Computed values

fluorinated monoclinic HfO2(-111), with 18.3 F per nm², intact adsorbed EtOH, coverage 0.76 per nm² by r2SCAN on r2SCAN+rVV10 geometries (remark: the surface is metastable, as it has a lower form; a bond of the surface opens) → vacuum level (VL) shift due to the adsorbate, referenced to the adsorbate-free surface -0.62 eV
α-cristobalite SiO$_2$ (101) with silanol number α$_{OH}$ = 4.9 nm⁻² (single silanols), adsorbed product of the step Ru(chd)(CO)3 → Ru(chd)(CO)2* + CO (chd = 1,3-cyclohexadiene), areal coverage of 0.61 per square nanometer by r2SCAN on r2SCAN+rVV10 geometries (remark: the product may have lower forms) → vacuum level (VL) shift due to the adsorbate, referenced to the adsorbate-free surface -0.26 eV
a-Al$_2$O$_3$ (7.2 F/nm²), intact adsorbed HNMe2, areal coverage of 0.90 per square nanometer by r2SCAN on r2SCAN+rVV10 geometries (remark: one small patch, and a learned potential made the glass; the surface is metastable, as it has a lower form) → vacuum level (VL) shift due to the adsorbate, referenced to the adsorbate-free surface -1.10 eV
F-covered Si(100)-p(2×1) with all dimers doubly occupied (one F per dimer Si), reacted InMe3 (split into C2H6FIn (with F from the slab, with no bond to the surface) and CH3 (on Si)), areal coverage of 0.85 per square nanometer by r2SCAN on r2SCAN+rVV10 geometries (remark: other products may be lower) → vacuum level (VL) shift due to the adsorbate, referenced to the adsorbate-free surface -1.25 eV